Simulation summary

Nb3Ru2Al [P4/mmm] by PBEsol (remark: without LO-TO splitting) → highest phonon wavenumber at q = 0 (without LO–TO splitting) 302 cm^-1
tetragonal CrB by PET-OMAD-S (machine-learned potential) (remark: without LO-TO splitting) → highest phonon wavenumber at q = 0 (without LO–TO splitting) 831 cm^-1